Calculated properties

[r2SCAN] amorphous In-Ga-Zn oxide (In:Ga:Zn = 10:1:1), In atom (bonded to 6 O; 3.62 Å from the defect) at interstitial H (charge -1; as H on metal; nearest metals In at 1.8 Å, In at 2.0 Å, Ga at 3.2 Å, In at 3.3 Å and Zn at 3.5 Å) (remark: not checked against measurements; a learned potential made the glass; usually not the lowest form at this charge; without the cell's charged background, about 0.2 eV higher per unit of positive charge; with the core hole its sign may differ): initial-state In 1s core-level binding energy shift relative to the In average in the defect-free film = -0.16 eV, change in the atom's initial-state In 1s binding energy on introducing the defect = 0.02 eV
[B2GP-PLYP-D3(BJ)//ωB97X-D3(BJ)] gaseous MoI, name: molybdenum monoiodide (remark: not checked against measurements; includes a large, rough spin-orbit shift): VIE = 7.86 eV, adiabatic ionization energy = 7.76 eV
[optB88-vdW//r2SCAN+rVV10] hydroxylated m-ZrO2(-111) surface (4.5 bridging OH/nm²), bis(ethylcyclopentadienyl)ruthenium adsorbed on a full inhibitor layer of trimethoxy(propyl)silane (bound by Si(nPr)(OMe)3 + H* → SiC5H13O2* + CH4O; 2.3 per nm²), less one molecule per cell,, lateral cell area: 1.33 nm² (remark: not checked against measurements): E_ads of the molecule (negative = bound) = -1.45 eV
[r2SCAN+rVV10//rev-vdW-DF2] elementary step CCN* → CN* + C* on the silicon-terminated (011) surface of PtSi (indexed with b < a < c) (remark: the same calculation in rev-vdW-DF2 missed its lab check; the surface itself rearranges): forward barrier E_a,fwd, referenced to the adsorbed reactant = 2.34 eV
[LAK on r2SCAN geometries] amorphous mixed oxide of indium, gallium and zinc in the atomic proportions 2:3:1, O atom (bonded to 3 In; 3.10 Å from the defect) at interstitial H (charge -1; as H on metal; nearest metals Ga at 1.6 Å, In at 2.2 Å, Ga at 3.0 Å, Zn at 3.0 Å and Ga at 3.3 Å) (remark: such values missed their lab check; a learned potential made the glass; usually not the lowest form at this charge; includes a lasting rearrangement of the glass): ¹⁷O quadrupole coupling constant (C_Q) = 5.80 MHz
[r2SCAN+rVV10//rev-vdW-DF2] the reaction Cu(hfac)2* → Cu(CF3C(O)CC(CF3)O)(hfac)* + H* on Al-terminated θ-CuAl2(001) precovered with 1.1 hfac per nm², 1.83 nm² cell, hfac: hexafluoroacetylacetonate (remark: the same calculation in rev-vdW-DF2 missed its lab check on clean surfaces' barriers; the surface itself rearranges; the layer rearranges into a higher form than its reference, and a lower one may exist): forward barrier E_a,fwd, referenced to the adsorbed reactant = 2.93 eV, energy of the activated complex relative to the reactant in the gas phase = -3.31 eV, ΔE_a,app (covered − clean), with gas-phase reference states = 0.60 eV
[r2SCAN] corundum (Al2O3), antimony substituting for aluminum, most stable geometry for each charge state (remark: not checked against measurements): relaxation volume in charge state +2 with the Fermi level at the valence band maximum = 9.8 Å^3, V_rel (q = +2, E_F = CBM) = 25.7 Å^3, ∂E^f/∂ε_biax, (001) plane, tensile ε > 0, q = +2, E_F = VBM = -84 meV/%, strain coefficient of the formation energy for uniaxial stress along [100], tension positive, charge state q = +2, E_F = VBM = -30 meV/%
[r2SCAN+rVV10] La in place of Hf at the 180° domain wall on (010) in polar orthorhombic (Pca21) Hf0.5Zr0.5O2, with the tetragonal pattern kept and the polar layers in register, cations ordered in planes that alternate along c, at +1% biaxial strain across the polar axis, charge -1, defect at (0, 0, 0) of the non-polar parent's cell, one defect per 53 Å² of wall, wall moving with oxygen staying in its cation tetrahedron (remark: not checked against measurements): domain-wall motion barrier without the defect, for the same wall area = 0.187 eV
[r2SCAN + Boltzmann transport with a constant mean free path] Na [Im-3m], r2SCAN structure (remark: this method missed its lab check): apparent charge-carrier density from the modulus of the mean Hall constant at 295 K = 2.66 ×10²² cm⁻³, carrier Hall mobility normalised to a mean free path of 1 nm at 295 K = 1.65 cm²/Vs
[transition-state theory on HSE06-D3(BJ)//r2SCAN+rVV10] amorphous Si3N4 surface with 4.3 NH2 nm⁻² and 4.3 NH nm⁻², MoOF4 adsorbed on a full inhibitor layer of acetic acid (bound by AcOH + NH2* → C2H3O2* + NH3; 4.3 per nm²), 1.16 nm² surface unit cell, gas-phase pressure of 10 Pa (remark: not checked against measurements; one patch of a glass that a learned potential made; the slab has a lower form; with estimated vibrations): log10 of the equilibrium fractional coverage of the molecular (non-dissociated) precursor state at 400 °C, ignoring its reactions = -3.4
[scalar-relativistic r2SCAN] pair of neutral Sb and Pb atoms in vacuum, b = 0 trajectory on the lowest electronic state found, as a function of relative translational energy (remark: not checked against measurements): internuclear separation at closest approach for E = 300 eV = 1.044 Å, internuclear separation at closest approach for E = 1000 eV = 0.782 Å, internuclear separation at closest approach for E = 3000 eV = 0.574 Å
[r2SCAN+rVV10] Si(001)-(2×1) slab with the remaining surface sites passivated by hydrogen, band of the Si-Si stretch of SiH3 bonded to Si (mixed with the motion of the slab's own bonds; one mode per cell) at the reacting site after the step Si2H6(g) → Si2H5* + H* (at the two atoms of one dimer (bare Si and bare Si)), lateral cell size 2.4 nm² (remark: the product may have lower forms): harmonic vibrational wavenumber ν̃ = 413 cm-1
[RPBE//rev-vdW-DF2] the reaction cyclo[CH(SiCl)CHCHCHCH]* → (Cp)* + SiCl* on Si-terminated C49-TiSi2(021) (axes a < c < b) (remark: not checked against measurements): ΔE_r (each adsorbed species calculated separately) = -0.10 eV
[harmonic transition-state theory on optB88-vdW//rev-vdW-DF2] reaction Mo(N(CH3)2)4* → Mo(N(CH3)2)3* + N(CH3)2* on Si-terminated tetragonal MoSi2(112) precovered with 15.7 Si per nm², simulation cell of 1.65 nm² in the surface plane (remark: the same calculation in rev-vdW-DF2 missed its lab check on clean surfaces' barriers; the surface itself rearranges; an adsorbed state may be short-lived; the layer rearranges into a lower form than its reference; the barrier may be too high, as the path starts above the reactants' lowest state; the search may have missed a lower arrangement of the layer; the layer is metastable): log10 of the reverse reaction rate per site in s⁻¹ at unit coverages and 300 °C = -11.2
[r2SCAN] InGaZnO4 (amorphous, low density, 5.24 g/cm³), O atom (bonded to 2 Ga and 1 Zn; 2.86 Å from the defect) at an O vacancy holding two H (charge 0; as two H on metals; the missing O was bonded to 2 In and 1 Ga; nearest metals Ga at 1.8 Å, In at 2.3 Å, In at 2.4 Å, Ga at 3.2 Å and Ga at 3.4 Å) (remark: such values missed their lab check; a learned potential made the glass): ¹⁷O quadrupole coupling constant (C_Q) = 5.32 MHz, EFG tensor asymmetry = 0.61
[r2SCAN+rVV10//rev-vdW-DF2] CH3C(CH2)(CH3)N* dissociation into CH3C(CH3)N* and CH2* on Mo(111) (remark: the same calculation in rev-vdW-DF2 missed its lab check): forward barrier E_a,fwd, referenced to the adsorbed reactant = 0.75 eV
[r2SCAN+rVV10//rev-vdW-DF2] surface reaction cyclo[C(C(C)(CH))CCC(CH3)(O)CHCH](a) → cyclo[C(C(C)2)CCC(CH3)(O)CHCH](a) + H(a) on the Ru(10-11) facet (remark: not checked against measurements): ΔE_r (each adsorbed species calculated separately) = 0.14 eV
[B3LYP-D4/C-PCM] fourth transition state in the aqueous cleavage of the Si-N bond of Si(OSiH3)2(NH2)-NHSiH3 (a cluster model of silicon oxynitride) by acid hydrolysis with H3O⁺, 3 further explicit waters, etchant at 1 mol/L, associative path; at this point: Si-N breaks: length of the Si–N bond to the leaving group = 2.560 Å, abs(ν_imag) = 122 cm-1
[rev-vdW-DF2] CH2NH2* → CHNH2* + H* on Co/Si-terminated CoSi2(110): carbon-hydrogen distance in the activated complex (bond being broken) = 1.63 Å, modulus of the imaginary harmonic frequency of the transition structure on a rigid slab = 790 cm-1, net atomic Bader charges summed over the adsorbate in the transition state = -0.88 e, ZPE correction to the forward barrier = -0.16 eV
[r2SCAN-D4//ωB97X-D3(BJ)] the gas-phase dissociation Mn(CO)5 → Mn(CO)4 + CO (remark: not checked against measurements; the double hybrid and the other functionals disagree; a ground state's spin is unsure): 0 K bond dissociation energy = 2.05 eV
[HSE06 (partly with r2SCAN force constants) + T-matrix and Boltzmann transport] cubic diamond (C), substitutional molybdenum atom, charge state -1, 1 unpaired electron, free-carrier scattering neglected, defect concentration 1 × 10²⁰ cm⁻³ (remark: the same calculation in r2SCAN missed its lab check on dopants that give free carriers; leaves out scattering by the defect's spin or reorientation; rough, as its electronic state depends on the k-points; the force constants are rough): κ_L at 200 K = 713 W m⁻¹ K⁻¹, κ_L at 400 K = 468 W m⁻¹ K⁻¹, κ_L at 600 K = 424 W m⁻¹ K⁻¹
[HSE06 ΔSCF on r2SCAN geometries] amorphous In-Ga-Zn oxide (In:Ga:Zn = 1:4:1), In atom (with a share of the trapped electrons; neighbours O at 2.13, 2.25, 2.43 and 2.45 Å; nearest metal Zn at 2.62 Å; 3.02 Å from the defect) at interstitial H (charge -1; as a hydroxyl; nearest metals Ga at 2.4 Å, Zn at 2.5 Å, Zn at 2.5 Å, Ga at 2.8 Å and In at 3.0 Å) (remark: not checked against measurements; a learned potential made the glass; it may ionize in a larger cell; metals trap two of the electrons, and in HSE06 such forms are almost never as stable as charge +1; without the cell's charged background, about 0.2 eV higher per unit of positive charge): In 3d BE shift vs. mean In BE of the defect-free film = -0.99 eV
[r2SCAN] O vacancy in an W(110)/amorphous SiO2/W(110) stack with 1.8 more O per nm², in a-SiO2, 9.8 Å from the outermost atomic plane of the electrode at interface 2, coordinated by 2 Si, 8.8×10¹³ cm⁻² (remark: one site in one model; not checked against measurements): formation energy with E_F at the electrode Fermi level, relative to O2 molecules = 5.33 eV, ΔE(O at this site → O interstitial inside the metal electrode), negative if downhill = 5.74 eV, segregation energy of this site's O to the nearer interface (negative = segregation favored) = 1.21 eV
[r2SCAN] zinc-blende ZnS, missing sulfur atom, most stable geometry for each charge state (remark: not checked against measurements): (0/2+) charge transition level above the VBM = 1.17 eV, pressure coefficient of ε(+2/0) − E_V = -128 meV/GPa, pressure dependence of the (+2/0) level depth below E_C, d(E_C − E_T)/dP = 186 meV/GPa